Calculated properties

compound	system	functional	remark	Li 1s core-level binding energy shift relative to substitutional Li on the Ga site in charge state -2 [eV]
gallium(III) nitride	Li at an interstitial site next to Li incorporated on the Ga sublattice, charge -1, atom: Li with 4 N at 1.85 to 2.23 Å and 1 Li at 1.92 Å, part of the defect	HSE06 ΔSCF on r2SCAN geometries	such values missed their lab check, which had only other elements	1.12